| Compound | Symmetry | System | Functional | Surface energy [J/m2] |
|---|---|---|---|---|
| orthorhombic HfTa3Si2 | Fmm2, no. 42 | (101)-oriented surface | DFT (r2SCAN) | 2.61 |
| trigonal SrCaN | P3m1, no. 156 | (10-13)-oriented surface | r2SCAN+rVV10 | 0.65 |
| cubic LuNi4Sn | F-43m, no. 216 | (110)-oriented surface, non-spin-polarized | DFT (r2SCAN) | 1.75 |
| monoclinic Ga2Ti2O7 | C2/c, no. 15 | (021)-oriented surface | DFT (r2SCAN) | 0.67 |